Compound; Method; Remark; Result
YMg(110)/trigonal SiO2(10-10) stack; r²SCAN+rVV10; -; shortest nearest-neighbour distance across the interface 2.03 Å
Sn(100)–MoO2(010) (tugarinovite structure) interface; r²SCAN+rVV10; -; "work of separation W_sep 0.65 J/m2; interfacial work of adhesion (bounded above by 2γ of the metal) 0.65 J/m2; Young's contact angle 85 deg; separation between the metal and substrate slabs 2.21 Å"
HgCdTe2(001) [zincblende (100)]/Ca4Bi2O(001) heterointerface; r²SCAN+rVV10 with HSE06 band edges; -; "valence band offset (HgCdTe2 relative to Ca4Bi2O) -0.65 eV; conduction band offset (HgCdTe2 relative to Ca4Bi2O) -1.14 eV"
a-Al0.9Ta0.1O1.6/InAs heterojunction; r²SCAN with hybrid band edges; "a learned potential made the glass; this method failed its lab check"; "conduction band offset (Al0.9Ta0.1O1.6 relative to InAs) 3.912 eV; valence band offset (InAs relative to Al0.9Ta0.1O1.6) 3.007 eV"
Mo3Te4(10-11)/Mo2C(010) stack; r²SCAN+rVV10; -; "work of separation W_sep 2.20 J/m2; shortest nearest-neighbour distance across the interface 2.73 Å; contact potential difference Φ(Mo3Te4) − Φ(Mo2C) 0.61 eV"
β-Al0.75Ga1.25O3/β-Ga2O3 on β-Al0.75Ga1.25O3(010); a dielectric-dependent hybrid + SOC; -; "conduction band offset (β-Ga2O3 relative to β-Al0.75Ga1.25O3) -0.800 eV; calculated energy gap of β-Al0.75Ga1.25O3 5.973 eV; calculated energy gap of β-Ga2O3 5.204 eV"
Nb3Os on AlSb(001); r²SCAN; -; interfacial energy 0.73 J/m2
P-6m2 NbN(10-10) on P42/mnm MgTa2O6(100); r²SCAN+rVV10 with HSE06 band edges; this method failed a lab check: a barrier's change between two metals on one substrate; "n-type barrier height 1.49 eV; p-type barrier height 2.96 eV"
amorphous Sc0.8Hf0.2O0.97N0.42 on 4H-SiC; dielectric-dependent PBE0; a learned potential made the glass; calculated insulator band gap 4.073 eV
YB12(100)/CoAsS(010); r²SCAN+rVV10 with HSE06 band edges; this method failed a lab check: a barrier's change between two metals on one substrate; "n-type barrier height 0.53 eV; p-type barrier height 1.25 eV"
a-SiO2 covered by Zn3Sn; r²SCAN; a learned potential made the glass; "Φ_m,eff 4.285 eV; electrode work function (WF) after interface cleavage 4.293 eV; W_sep (unrelaxed) 0.122 J/m2"
CaGe deposited on 4H-SiC(000-1); r²SCAN; -; interfacial energy 1.82 J/m2